Q: What does transition-state theory on ωB97M-V//r2SCAN+rVV10 with a CCSD(T) cluster correction give for the etch step (*Si)3SiH + HBr(g) → (*Si)2SiHBr + *SiH (HBr breaking the Si-Si back bond) on Si(111) with one H bonded to every outermost Si atom (A = 1.15 nm² per surface cell) (remark: r2SCAN+rVV10 missed its lab check on barriers)?
A: The log10 r (r in s⁻¹ per free site) from the gas phase at 1 Torr, 25 °C is -25.7, the log10 r (r in s⁻¹ per free site) from the gas phase at 1 Torr, 250 °C is -13.3, the log10 r (r in s⁻¹ per free site) from the gas phase at 1 Torr, 600 °C is -6.6 and the log10(k/s⁻¹) from the adsorbed state at 25 °C is -18.2.

Q: What does transition-state theory on r2SCAN+rVV10 give for the etch step (*N)Si(OH)3 + HF(g) → *NH + SiF(OH)3(g) (HF breaking the last Si-N back bond; once the site has reacted with 2 H2O) on β-Si₃N₄(0001) with 6.0 × 10^14 cm⁻² NH₂ and 6.0 × 10^14 cm⁻² NH (A = 1.50 nm² per surface cell) (remark: this method missed its lab check on barriers; a higher saddle may lie on the way; a lower path may exist)?
A: The log10 r (r in s⁻¹ per free site) from the gas phase at 1 Torr, 250 °C is -1.8, the log10 r (r in s⁻¹ per free site) from the gas phase at 1 Torr, 600 °C is -0.1, the log10(k/s⁻¹) from the adsorbed state at 25 °C is -10.7, the log10(k/s⁻¹) from the adsorbed state at 250 °C is -0.5 and the log10(k/s⁻¹) from the adsorbed state at 600 °C is 4.9.

Q: What does transition-state theory on r2SCAN+rVV10 give for the reaction O-Si(nPr)(OMe)2* + H → O-Si(OMe)2* + C3H8 (ligand's removal by a hydrogen atom; following O-H* + Si(nPr)(OMe)3 → O-Si(nPr)(OMe)2* + MeOH; the grafted Si is bonded to one O of the surface) on hydroxylated (101) surface of α-cristobalite SiO₂, 4.9 OH nm⁻², all single silanols (lateral cell area of 1.63 nm²) (remark: not checked against measurements)?
A: The log10 r (r in s⁻¹ per free site), from the gas phase at 1 Torr and 100 °C is -10.9, the log10 r (r in s⁻¹ per free site), from the gas phase at 1 Torr and 200 °C is -7.5, the log10 r (r in s⁻¹ per free site), from the gas phase at 1 Torr and 300 °C is -5.2 and the log10 r (r in s⁻¹ per free site), from the gas phase at 1 Torr and 400 °C is -3.6.

Q: What does transition-state theory on rev-vdW-DF2//r2SCAN+rVV10 give for the etch step (*Si)GeF3 + HF(g) → *SiH + GeF4(g) (HF breaking the last Ge-Si back bond; once the site has reacted with 2 F2) on Si₀.₅Ge₀.₅(100) (2×1) reconstruction with one F on each atom of the dimers (one Ge at the site coordinated before the step to F at 1.70, 1.74 and 1.75 Å and Si at 2.38 Å, 1.22 nm² simulation cell) (remark: r2SCAN+rVV10 missed its lab check on barriers; one random arrangement of the alloy)?
A: The log10 r (r in s⁻¹ per free site) from the gas phase at 1 Torr, 25 °C is -24.4, the log10 r (r in s⁻¹ per free site) from the gas phase at 1 Torr, 250 °C is -12.8, the log10 r (r in s⁻¹ per free site) from the gas phase at 1 Torr, 600 °C is -6.5, the log10(k/s⁻¹) from the adsorbed state at 25 °C is -18.3 and the log10(k/s⁻¹) from the adsorbed state at 250 °C is -5.1.

Q: What does transition-state theory on rev-vdW-DF2//r2SCAN+rVV10 give for the reaction Al(CH3)3(g) + H* → Al(CH3)2* + CH4(g) (exchange with a surface group; the molecule's C atom bonds to the surface group's H atom, and the rest of the molecule stays on the surface) at a surface Ga atom on H-covered GaN(0001) (H on three top atoms in four, 1.05 nm² cell) (remark: not checked against measurements; other bonds change too)?
A: The log10 r (r in s⁻¹ per free site), from the gas phase at 1 Torr and 700 °C is -3.5, the log10 r (r in s⁻¹ per free site), from the gas phase at 1 Torr and 900 °C is -2.9 and the log10 r (r in s⁻¹ per free site), from the gas phase at 1 Torr and 1100 °C is -2.5.

Task: estimate the transition-state theory on rev-vdW-DF2//r2SCAN+rVV10 result for the etch step CH3Cl(g) → CH3 (on 1 Ni) + Cl (on 1 Ni) (CH3Cl breaking its C-Cl bond) on bare (100) facet of NiO (A = 1.38 nm² per surface cell) (remark: not checked against measurements; a structure isn't fully relaxed; its electronic state is in doubt; no Hubbard U).
Answer: log10 r (r in s⁻¹ per free site) from the gas phase at 1 Torr, 25 °C -11.4, log10 r (r in s⁻¹ per free site) from the gas phase at 1 Torr, 250 °C -4.9, log10 r (r in s⁻¹ per free site) from the gas phase at 1 Torr, 600 °C -1.0, log10(k/s⁻¹) from the adsorbed state at 25 °C -8.6, log10(k/s⁻¹) from the adsorbed state at 250 °C 1.1 and log10(k/s⁻¹) from the adsorbed state at 600 °C 6.4

Q: What does transition-state theory on HSE06-D3(BJ)//r2SCAN+rVV10 give for the ligand transfer F* + Al(CH3)3 → CH3* + AlF(CH3)2, which hands CH3 to the added Al atom (originally bonded to 5 F) on α-AlF3(01-12) with one added AlF3 unit (1.92 nm² cell) (remark: r2SCAN+rVV10 missed its lab check on barriers; a higher saddle may lie on the way; much of the barrier may be the way back from a partly reacted state; the barrier may be largely the molecule's release from another site; the products lie above the transition state)?
A: The log10 r (r in s⁻¹ per free site) from the gas phase at 1 Torr, 350 °C is 2.2, the log10(k/s⁻¹) from the adsorbed state at 150 °C is -2.9, the log10(k/s⁻¹) from the adsorbed state at 250 °C is 0.4 and the log10(k/s⁻¹) from the adsorbed state at 350 °C is 2.7.

Task: estimate the transition-state theory on HSE06-D3(BJ)//r2SCAN+rVV10 result for the reaction PH3(g) → PH2* + H* (dissociative adsorption) at neighbouring atoms of two dimers in one row (bare Ge and bare Ge) on clean Ge(001)-2x1 (lateral cell area of 2.56 nm²) (remark: r2SCAN+rVV10 missed its lab check on barriers).
Answer: log10 r (r in s⁻¹ per free site), from the gas phase at 1 Torr and 500 °C 4.5, log10(k/s⁻¹) from the adsorbed state at 300 °C 6.5, log10(k/s⁻¹) from the adsorbed state at 400 °C 7.4 and log10(k/s⁻¹) from the adsorbed state at 500 °C 8.0

Task: estimate the transition-state theory on HSE06-D3(BJ)//r2SCAN+rVV10 result for the reaction SiCl3CH3(g) → SiCl2CH3* + Cl* (dissociative adsorption; SiCl2CH3 goes to the C atom and Cl to the Si atom) at an atom of a step's edge and a top atom bonded to it (bare C and bare Si) on 4H-SiC(0001) with single-bilayer steps and hydrogen passivation everywhere but the reaction site (lateral cell area of 2.62 nm²) (remark: r2SCAN+rVV10 missed its lab check on barriers).
Answer: log10 r (r in s⁻¹ per free site), from the gas phase at 1 Torr and 1100 °C 2.3, log10 r (r in s⁻¹ per free site), from the gas phase at 1 Torr and 1350 °C 2.1, log10 r (r in s⁻¹ per free site), from the gas phase at 1 Torr and 1600 °C 2.0, log10(k/s⁻¹) from the adsorbed state at 1100 °C 10.8, log10(k/s⁻¹) from the adsorbed state at 1350 °C 10.9 and log10(k/s⁻¹) from the adsorbed state at 1600 °C 11.1

Task: estimate the transition-state theory on HSE06-D3(BJ)//r2SCAN+rVV10 result for the ligand transfer F* + BCl3 → Cl* + BFCl2, which hands Cl to a top Sn atom (originally bonded to 5 O and 1 F) on fluorine-terminated rutile SnO₂(110) at 9.3 F nm⁻² (A = 1.29 nm² per surface cell) (remark: r2SCAN+rVV10 missed its lab check on barriers; its electronic state is in doubt; sensitive to the slab's thickness).
Answer: log10 r (r in s⁻¹ per free site) from the gas phase at 1 Torr, 150 °C -2.5, log10 r (r in s⁻¹ per free site) from the gas phase at 1 Torr, 250 °C -1.9, log10 r (r in s⁻¹ per free site) from the gas phase at 1 Torr, 350 °C -1.4, log10(k/s⁻¹) from the adsorbed state at 150 °C 3.6, log10(k/s⁻¹) from the adsorbed state at 250 °C 5.1 and log10(k/s⁻¹) from the adsorbed state at 350 °C 6.1

Q: What does transition-state theory on rev-vdW-DF2//r2SCAN+rVV10 give for the ligand transfer O* + SO2Cl2 → O-SO2Cl* + Cl*, which hands Cl to a top Hf atom (originally bonded to 5 O) on clean surface of amorphous HfO₂ (A = 1.19 nm² per surface cell) (remark: not checked against measurements; one patch of a glass that a learned potential made; this method's largest rise lies between other states)?
A: The log10 r (r in s⁻¹ per free site) from the gas phase at 1 Torr, 150 °C is 4.6, the log10 r (r in s⁻¹ per free site) from the gas phase at 1 Torr, 250 °C is 3.8, the log10 r (r in s⁻¹ per free site) from the gas phase at 1 Torr, 350 °C is 3.2, the log10(k/s⁻¹) from the adsorbed state at 150 °C is 7.9, the log10(k/s⁻¹) from the adsorbed state at 250 °C is 8.6 and the log10(k/s⁻¹) from the adsorbed state at 350 °C is 9.2.

Q: What does transition-state theory on RPBE//r2SCAN+rVV10 give for the reaction C3H8(g) → CH(CH3)2* + H* (dissociative adsorption; CH(CH3)2 goes to the Al rest atom and H to the Al adatom) at an adatom and the nearest rest atom (bare Al and bare Al) on clean AlN(0001) surface with aluminum adatoms in a (2×2) arrangement (lateral cell area of 1.00 nm²) (remark: r2SCAN+rVV10 missed its lab check on barriers)?
A: The log10 r (r in s⁻¹ per free site), from the gas phase at 1 Torr and 1100 °C is -3.9, the log10 r (r in s⁻¹ per free site), from the gas phase at 1 Torr and 1350 °C is -2.9 and the log10 r (r in s⁻¹ per free site), from the gas phase at 1 Torr and 1600 °C is -2.1.